Compound & System & Theory & Remark & Reverse activation barrier from the separately adsorbed products [eV] \\
\hline
the reaction MoO* → Mo* + O* on Si-terminated Mo3Si(110) precovered with 14.8 Si per nm² & 1.35 nm² cell & RPBE//rev-vdW-DF2 & the surface itself rearranges; the layer has a lower arrangement that the search missed; the barrier may be too high, as the path starts above the reactants' lowest state; the saddle has no imaginary mode on a rigid slab; a lower path, on which other bonds change too, may exist & 1.25 \\
the reaction CH3CH2OH* → CH3CHOH* + H* on Ru(0001) precovered with 9.8 CO per nm² & 1.02 nm² cell & rev-vdW-DF2 & this method missed its lab check on clean surfaces' barriers; includes a transfer of charge that depends on the cell, and is probably overstated; the barrier may be too high, as the path starts above the reactants' lowest state & 1.10 \\
H$_{2}$O* → OH* + H* on Cp-precovered Mo(321) (2.4 Cp/nm²) & 1.67 nm² surface supercell & rev-vdW-DF2 & this method missed its lab check on clean surfaces' barriers; the layer rearranges into a lower form than its reference; the layer has a lower arrangement that the search missed & 2.07 \\
CH$_{3}$CH$_{2}$OH* dissociating to CH$_{3}$CH$_{2}$O* + H* on Rh(111) at 2.5 Me-amd/nm² & 1.57 nm² cell, Me-amd: N,N'-dimethylacetamidinate & RPBE//rev-vdW-DF2 & - & 0.77 \\